clean (110) surface of molybdenum, Cl atom (bonded to W) of intact adsorbed WOCl4, coverage 0.89 per nm² by r²SCAN+rVV10 (remark: partly dissociated, with a bond stretched by over 18%; at best metastable, as a reacted form is lower) → bond length Cl-W 2.35 Å, height above the adsorbate-free surface's top heavy atom 4.3 Å
F-doped 2H-WS$_{2}$ (P63/mmc, 6.25% of S sites substituted, 2.3×10²¹ cm⁻³), bulk layered crystal, periodic array of neutral dopants, at the undoped r2SCAN+rVV10 lattice, site symmetry m, no spin-orbit coupling by LAK on r²SCAN+rVV10 geometries (remark: not checked against measurements; another form is close in energy, and other methods may prefer it; other states lie between the host-like edges) → theoretical change in the band gap on doping (between the host-like band edges) 0.029 eV
clean (100) surface of copper, Cl atom (in Cl3Si; bonded to Si) of reacted SiCl4 (split into Cl3Si (on Cu) and Cl (on Cu)), coverage 0.99 per nm² by RPBE ΔSCF on r²SCAN+rVV10 geometries (remark: its lab check passed, but had no case like this; other products may be lower) → core-level Cl 2p3/2 binding energy (from the Fermi level, calibrated to one measured line) 199.25 eV
the reaction IrCl(CO)3* + Si* → Ir(CO)3* + SiCl* on Si-terminated IrSi(011) (axes b < a < c) precovered with 7.6 Si per nm², 1.57 nm² cell by harmonic transition-state theory on optB88-vdW//rev-vdW-DF2 (remark: the same calculation in rev-vdW-DF2 missed its lab check on clean surfaces' barriers; an adsorbed state may be short-lived; it may split as it lands; the path may rise further; only an estimate, as no saddle converged; may be too fast, as any rise to the separated fragments isn't counted) → log10 of the forward rate constant in s⁻¹ (200 °C, per site at unit coverages) 3.8, log10 of the forward rate constant in s⁻¹ (300 °C, per site at unit coverages) 5.3, log10 of the forward rate constant in s⁻¹ (400 °C, per site at unit coverages) 6.4
rutile germanium dioxide (space group P4$_{2}$/mnm), Ge-site Mo, charge +1, spin 1/2, about D2h symmetry, nucleus: O with 3 Ge at 1.85 to 1.92 Å, 4.5 Å from the atom with the most spin, mean of 4 alike by DFT-HSE06 → isotropic ¹⁷O hyperfine coupling a -0.59 MHz, axial ¹⁷O hyperfine coupling b (A∥ = a + 2b) -0.40 MHz, quadrupole coupling eQVzz/h of ¹⁷O 7.92 MHz, field-gradient asymmetry η 0.11, net spin on the atom (in its Voronoi cell) 0.002 electrons, net p spin on the atom (in its PAW sphere) 0.001 electrons
monoclinic HfO2 (space group P21/c), N on O's site next to a vacancy of O, on the O site with 3 Hf neighbours at a mean 2.08 Å and the O site with 3 Hf neighbours at a mean 2.08 Å, net spin 0 μB at charge +3 and 1 μB at charge +2, in a metastable form at charge +2 by DFT-r2SCAN (remark: one charge is never the lowest (negative U); this method missed its lab check) → transition level above valence band (+3/+2) 2.95 eV, transition level below conduction band (+3/+2) 1.64 eV
P substituting for Ru at the coincidence interface of RuAl(110) with Ta-terminated WC-type TaN(0001), one solute atom per 1.51 nm², matched at 6:10 surface cells, rotated by 24.7°, TaN strained by 1.6% and -0.5% by DFT-PBEsol (remark: not checked against measurements; an idealized interface, with no sites tried inside the TaN; a lower, rearranged form isn't counted) → segregation energy from a substitutional site in bulk RuAl (negative if bound) (most stable site) -0.94 eV
Si0.5Ge0.5(100)-(2×1), with one H on each dimer atom, C atom (in C6H18N3Sn; bonded to 3 H and N; one of 6 alike) of the adsorbed product of the step Si-H* + Sn(NMe2)4 → Si-Sn(NMe2)3* + HNMe2, coverage 0.82 per nm² by r²SCAN+rVV10 (remark: one random arrangement of the alloy; the product may have lower forms) → shortest bond length C-H 1.09 Å, longest bond length C-H 1.10 Å, bond length C-N 1.45 Å, height above the adsorbate-free surface's top heavy atom 4.4 Å
hydroxylated α-Al2O3(0001), with 15.3 bridging OH per nm², band of the rock of CH3 bonded to Si (mixed with the bend of OH bonded to two Al; 4 modes per cell) at the reacting site before the step O-H* + O-SiMe2(NMe2)* → (O)2SiMe2* + HNMe2 (earlier: SiMe2(NMe2)2 binds at O-H and loses NMe2 as HNMe2), 1.4 nm² cell by DFT-PBEsol (remark: not checked against measurements) → infrared intensity (per cell, field normal to the surface) 17 km/mol
Ru(acac)3* -> Ru(CH$_{3}$C(O)CHC(CH$_{2}$)O)(acac)2* + H* on Ru(0001), Zn precoverage 15.7 per nm², 1.59 nm² cell, acac: acetylacetonate by RPBE//rev-vdW-DF2 → energy of the transition state relative to the gas-phase reactant 3.38 eV
bromellite (beryllium oxide), defect pair of O-site F and interstitial H, charge -2, Cs symmetry, local vibrational mode: the highest of 3 by DFT-r2SCAN → isotope shift of the harmonic wavenumber (D in place of the defect's H) -576.5 cm-1, harmonic H/D wavenumber ratio (D in place of the defect's H) 1.389
SiH$_{2}$I/Mo$_{3}$Si(110) (Si termination, CO precoverage 3.0 nm⁻²), 1.35 nm² cell by RPBE//rev-vdW-DF2 (remark: the same calculation in rev-vdW-DF2 missed its lab check on clean surfaces; an adsorbed state may be short-lived) → formation energy (against SiH4(g), HI(g) and H2(g)) -1.34 eV
romarchite (tin monoxide), defect pair of Sn-site In and an O vacancy, charge -1, atom: Sn with 3 O at 2.24 to 2.29 Å, 2.1 Å from the defect by r²SCAN ΔSCF (remark: such values missed their lab check, which had only other elements) → core-level Sn 3d binding-energy shift (relative to the perfect crystal) -0.73 eV, initial-state part of the Sn 3d shift (relative to the perfect crystal) -0.24 eV, final-state (screening) part of the Sn 3d shift (relative to the perfect crystal) -0.49 eV
4H-silicon carbide, defect pair of C-site Cl and interstitial N, 4H polytype, charge -1, spin 1/2, on the hexagonal site of C, about Cs symmetry, nucleus: C with 4 Si at 1.85 to 1.89 Å, 4.27 Å from the atom with the most spin, mean of 2 alike by DFT-HSE06 → principal ¹³C hyperfine value (smallest in size) 13.1 MHz, principal ¹³C hyperfine value (middle in size) 13.4 MHz, principal ¹³C hyperfine value (largest in size) 15.8 MHz, core-polarization part of the isotropic ¹³C hyperfine coupling -0.48 MHz
Si–Si scission by HF(aq) at SiH$_{2}$-Si in a Si(100) cluster model (edge site, H-terminated Si10 cage), 3 further explicit waters, etchant at 1 mol/L, associative path by ωB97M-V/C-PCM//B3LYP-D4 (remark: this method missed its lab check; no saddle was found, so a constrained structure stands in for it) → Gibbs energy of the second transition state relative to the separated reactants (Si-Si breaks, 25 °C) 116.4 kJ/mol
(101) surface of α-cristobalite SiO$_{2}$ with a single-silanol density of 4.9 nm⁻², C atom (in C8H17FeN2; bonded to 2 N and C) of the adsorbed product of the step O-H* + Fe(iPr-amd)2 → O-Fe(iPr-amd)* + HiPr-amd (iPr-amd = N,N'-diisopropylacetamidinato), coverage 0.61 per nm² by r²SCAN ΔSCF on r²SCAN+rVV10 geometries (remark: not checked against measurements; the product may have lower forms; less sure, as electrons probably drifted into a level that the hole pulls down) → core-level C 1s binding-energy shift (relative to C bonded to 4 H in gaseous CH4) 0.95 eV, final-state (screening) part of the C 1s shift (relative to C bonded to 4 H in gaseous CH4) -2.38 eV
the reaction Ni(CH2CHCH2)* → Ni(CH2CCH2)* + H* on Ni-terminated δ-Ni2Si(100) (axes b < a < c) precovered with 8.6 SiCl per nm², 1.05 nm² cell by harmonic transition-state theory on RPBE//rev-vdW-DF2 (remark: the layer rearranges into a lower form than its reference; the layer has a lower arrangement that the search missed; counts from the reactant's rearranged layer; the top may be too high, as its layer is in a higher form than the reactant's; a lower path may have been missed; no saddle, and the path may rise further) → log10 of the forward rate constant in s⁻¹ (200 °C) -31.6, log10 of the forward rate constant in s⁻¹ (300 °C) -24.1, log10 of the forward rate constant in s⁻¹ (400 °C) -18.7
amorphous indium gallium zinc oxide with an atomic ratio of In:Ga:Zn = 1:3:6, O atom (bonded to 3 Ga at 1.85 to 1.88 Å), defect-free, quenched sample 8 by DFT-r2SCAN (remark: such values missed their lab check; a learned potential made the glass) → quadrupole coupling C_Q of ¹⁷O 5.81 MHz, field-gradient asymmetry η 0.25
amorphous indium gallium zinc oxide with an atomic ratio of In:Ga:Zn = 4:2:3, In atom (neighbours O at 2.09, 2.19, 2.20 and 2.30 Å; H at 1.76 Å; nearest metal Ga at 3.18 Å; 1.76 Å from the defect) at an O vacancy holding one H (charge -1; as H on metal; the missing O was bonded to 1 In, 1 Ga and 2 Zn; nearest metals Ga at 1.7 Å, Zn at 1.9 Å, Zn at 1.9 Å, In at 2.6 Å and Ga at 3.2 Å) by r²SCAN ΔSCF (remark: not checked against measurements; a learned potential made the glass; metals trap two of the electrons, and in HSE06 such forms are almost never as stable as charge +1; without the cell's charged background, about 0.2 eV higher per unit of positive charge) → core-level In 3d binding-energy shift (relative to its element's mean in the defect-free film) 0.10 eV
wurtzite AlN (space group P63mc), Ga on Al's site next to Hf on Al's site, in its lowest form at each charge by DFT-HSE06 (remark: a charge isn't stable at this strain; not checked against measurements) → change in formation energy at +2% biaxial strain in the (001) plane (charge 0) -486 meV
In$_{2}$O$_{3}$ in the amorphous phase, O atom (bonded to 4 In at 2.15 to 2.24 Å), defect-free, quenched sample 6 by HSE06 on r²SCAN geometries (remark: such values missed their lab check; a learned potential made the glass; the sign means little, as η is near 1) → quadrupole coupling C_Q of ¹⁷O 1.90 MHz
MoN (space group Pnma), Be on Mo's site by DFT-r2SCAN → Bader charge of Be 1.73 e, magnetic moment of Be 0 μB, relaxation volume -3.9 Å³, shortest Be-N distance 1.73 Å
OH/H-terminated Si(100)-(2×1) (one of each per dimer, all OH on the same side of the dimer row), Si atom (in Cl4Si2; bonded to Cl and Si, and to 2 O of the surface) of the adsorbed product of the step O-H* + O-Si(SiCl3)Cl2* → (O)2Si(SiCl3)Cl* + HCl (earlier: Si2Cl6 binds at O-H and loses Cl as HCl; SiCl3 = trichlorosilyl), coverage 0.85 per nm² by r²SCAN ΔSCF on r²SCAN+rVV10 geometries (remark: not checked against measurements; the surface is metastable, as it has a lower form; the product may have lower forms) → core-level Si 2p3/2 binding-energy shift (relative to Si bonded to 3 Cl and Si in gaseous Si2Cl6) -2.36 eV, initial-state part of the Si 2p3/2 shift (relative to Si bonded to 3 Cl and Si in gaseous Si2Cl6) -1.23 eV, final-state (screening) part of the Si 2p3/2 shift (relative to Si bonded to 3 Cl and Si in gaseous Si2Cl6) -1.13 eV
clean β-Si$_{3}$N$_{4}$(0001) slab, Xe atom (bonded to Si of the surface) of reacted XeF2 (split into Xe (on Si) and 2 × F (on Si)), coverage 0.67 per nm² by HSE06 ΔSCF on r²SCAN+rVV10 geometries (remark: its lab check passed, but had no case like this; the surface is metastable, as it has a lower form; other products may be lower; less sure, as electrons probably drifted into a level that the hole pulls down) → core-level Xe 3d5/2 binding energy (from the vacuum level of the adsorbate-free surface, calibrated to one measured line) 676.91 eV